Calculated properties

crystal	case	method	remark	adsorption energy before reaction (negative if bound) [eV]	ΔE from the separated reactants to the product [eV]
ZnO(10-10) (wurtzite, P6_3mc, bare surface)	ligand transfer O* + SiF4 → O-SiF3* + F*, which hands F to a top Zn atom (originally bonded to 3 O), cell area 1.34 nm²	RPBE//r2SCAN+rVV10	not checked against measurements	-0.73	-0.44